Calculated properties

1. N solute at the fcc Cu Σ3 (111)[1-10] STGB (coherent twin), 1.51 solute atoms per nm²: RPBE (remark: the same calculation in r2SCAN missed its lab check) segregation energy from its most stable site in bulk Cu (negative if bound) (most stable site) -0.08 eV